Density, by material and method

### cubic CdF2
| source | value | notes |
|---|---|---|
| experiment | 6.382 g/cm³ | 293 K, given as specific gravity |
| experiment | 6.33 g/cm³ | 298 K |
| DFT-PBE | 6.042 g/cm³ | calculated |
| DFT-r2SCAN | 6.385 g/cm³ | calculated |
| DFT-PBEsol | 6.369 g/cm³ | calculated |

### spinel CoFe2O4
| source | value | notes |
|---|---|---|
| experiment | 5.29 g/cm³ | spinel, X-ray density |
| experiment | 5.23 g/cm³ | - |
| experiment | 5300 kg/m³, or 5.3 g/cm³ | literature input to plate model |
| experiment | 5.32 g/cm³ | inverse spinel |
| DFT-HSE06 | 5.2 g/cm³ | calculated |
| DFT-PBE | 5.39 g/cm³ | calculated |
| DFT-r2SCAN | 5.29 g/cm³ | calculated |

### cubic Cu2Se (Fm-3m)
| source | value | notes |
|---|---|---|
| experiment | 6.75 g/cm³ | β, CaF2 type |
| DFT-r2SCAN | 7.11 g/cm³ | calculated |
| DFT (LDA) | 7.529 g/cm³ | calculated |

### alpha-CaH2
| source | value | notes |
|---|---|---|
| experiment | 1.902 g/cm³ | orthorhombic |
| experiment | 1.9 g/cm³ | orthorhombic, calculated from unit cell |
| DFT-r2SCAN | 1.98 g/cm³ | calculated |
| DFT-PBEsol | 2.04 g/cm³ | calculated |
| DFT-HSE06 | 1.961 g/cm³ | calculated |

### KGdO2 (R-3m)
| source | value | notes |
|---|---|---|
| experiment | 5.65 g/cm³ | α-NaFeO2 type, powder, directly measured, not X-ray density |
| experiment | 5.73 g/cm³ | α-NaFeO2 type, X-ray density |
| DFT-HSE06 | 5.67 g/cm³ | calculated |
| DFT-r2SCAN | 5.7 g/cm³ | calculated |
| DFT-PBE | 5.57 g/cm³ | calculated |

### WC-type WN
| source | value | notes |
|---|---|---|
| experiment | 15940 kg/m³, or 15.94 g/cm³ | hexagonal |
| DFT-PBEsol | 16.27 g/cm³ | calculated |
| DFT-r2SCAN | 16.13 g/cm³ | calculated |
| DFT (LDA) | 16.61 g/cm³ | calculated |

### V2GaC (P63/mmc)
| source | value | notes |
|---|---|---|
| experiment | 6.39 g/cm³ | theoretical density from lattice parameters |
| revTPSS | 6.54 g/cm³ | calculated |
| DFT-PBEsol | 6.58 g/cm³ | calculated |
| DFT-r2SCAN | 6.471 g/cm³ | calculated |

### spinel CdAl2S4 (Fd-3m)
| source | value | notes |
|---|---|---|
| experiment | 3.65 g/cm³ | spinel, metastable high-pressure phase, X-ray density |
| DFT-PBEsol | 3.631 g/cm³ | calculated |
| DFT (LDA) | 3.709 g/cm³ | calculated |
| DFT-HSE06 | 3.59 g/cm³ | calculated |

### tetragonal Ta5Si3
| source | value | notes |
|---|---|---|
| experiment | 13.06 g/cm³ | given as specific gravity |
| experiment | 13.3 g/cm³ | β, Si3W5 type |
| experiment | 12.66 g/cm³ | tetragonal |
| experiment | 13.401 g/cm³ | X-ray |
| DFT-PBE | 12.8 g/cm³ | calculated |
| DFT-r2SCAN | 13 g/cm³ | calculated |
| DFT-PBEsol | 13.15 g/cm³ | calculated |

### B2 PdAl (Pm-3m)
| source | value | notes |
|---|---|---|
| experiment | 7.812 g/cm³ | cubic, phase stable above 1128 K, X-ray |
| DFT-PBEsol | 7.853 g/cm³ | calculated |
| DFT-r2SCAN | 7.799 g/cm³ | calculated |
| DFT-PBE | 7.608 g/cm³ | calculated |

### VO2(M1)
| source | value | notes |
|---|---|---|
| experiment | 4.65 g/cm³ | - |
| experiment | 4.68 g/cm³ | - |
| experiment | 4.654 g/cm³ | - |
| DFT-PBE | 4.62 g/cm³ | calculated |
| DFT-r2SCAN | 4.72 g/cm³ | calculated |
| DFT-HSE06 | 4.65 g/cm³ | calculated |

### Zn2Fe(PO4)2·4H2O (P21/c)
| source | value | notes |
|---|---|---|
| experiment | 3.1 g/cm³ | phosphophyllite |
| experiment | 3.08 g/cm³ | phosphophyllite, specific gravity |
| experiment | 3.13 g/cm³ | phosphophyllite |
| r2SCAN+U | 3.15 g/cm³ | calculated |

### YbAg (Pm-3m)
| source | value | notes |
|---|---|---|
| experiment | 9.36 g/cm³ | high-temperature form, CsCl type, X-ray density, X-ray diffraction |
| r2SCAN+rVV10 | 10.1 g/cm³ | calculated |
| DFT-PBE | 9.47 g/cm³ | calculated |
| DFT-r2SCAN | 9.86 g/cm³ | calculated |

### Al6C3N2 (R-3m)
| source | value | notes |
|---|---|---|
| experiment | 3.04 g/cm³ | - |
| experiment | 3.076 g/cm³ | X-ray density, X-ray diffraction |
| DFT-HSE06 | 3.05 g/cm³ | calculated |
| DFT-r2SCAN | 3.045 g/cm³ | calculated |
| DFT-PBE | 2.99 g/cm³ | calculated |

### CrSi2-type NbGe2
| source | value | notes |
|---|---|---|
| experiment | 8.2 g/cm³ | CrSi2 type, x-ray density |
| experiment | 8.295 g/cm³ | CrSi2 type, X-ray density |
| DFT-r2SCAN | 8.15 g/cm³ | calculated |

### MnAs (P63/mmc)
| source | value | notes |
|---|---|---|
| experiment | 6.18 g/cm³ | - |
| DFT-PBEsol | 7.283 g/cm³ | calculated |
| r2SCAN+U | 5.73 g/cm³ | calculated |